Computed values

Q: What does PBEsol+DMFT give for Rh4InAl3 in P4/mmm (-3% biaxial strain in the (001) plane)?
A: The calculated E_gap is 0.00 eV.

Task: estimate the HSE06+D3 result for PbH3Br in Cmc2_1.
Answer: calculated E_gap 4.20 eV

Task: estimate the HSEsol result for Ta3Co7RuAl in P3m1.
Answer: electronic density of states near the Fermi level (within about 0.4 eV) 0.442 states/eV per atom, electron spin polarization in an energy window around E_F -9.30 % and largest single-site spin moment (m_max) 2.113 μ_B

Q: What does PET-OMat-S (machine-learned potential) give for CuV2O6 in P-1 (-0.8% biaxial strain in the (001) plane)?
A: The atomic volume is 13.6 Å³ per atom.

Task: estimate the HISS result for Cu2TiN2 in P-3m1.
Answer: single-crystal elastic constant C33 194.0 GPa, single-crystal elastic constant C44 91.71 GPa, ν (Hill average) 0.264, longitudinal sound velocity v_l (polycrystalline) 6.842 km s⁻¹, polycrystalline shear wave velocity 3.876 km s⁻¹ and Debye characteristic temperature from elastic data 594.0 K

Task: estimate the HSE06+D3(BJ) result for Sb8Se5STe6 in Cm.
Answer: calculated E_gap 0.64 eV

Q: What does TPSS give for Sr2ZnF6 in I4/mmm?
A: The calculated E_gap is 4.69 eV.

Task: estimate the DD-r2SCANH result for CO2 in P4_2/mnm (at 1.5 gigapascals).
Answer: calculated E_gap 11.69 eV